Computed values

Q: What does r2SCAN ΔSCF give for an arsenic dopant on a selenium site in sphalerite ZnSe (charge -1, atom: Se with 4 Zn at 2.43 to 2.49 Å, 4.0 Å from the defect) (remark: such values missed their lab check, which had only other elements)?
A: The core-level Se 3d binding-energy shift (relative to the perfect crystal) is -0.41 eV, the initial-state part of the Se 3d shift (relative to the perfect crystal) is -0.39 eV and the final-state (screening) part of the Se 3d shift (relative to the perfect crystal) is -0.02 eV.